Simulation summary

DFT-r2SCAN run on double perovskite Cs2NaTbCl6, (110) face finished: ΔE_ads(CO) with the XC functional of this run = -0.19 eV
r2SCAN+rVV10 run on HoScBr2Cl4 (F222, No. 22), (110) face finished: ΔE_ads(CO) with the XC functional of this run = -0.71 eV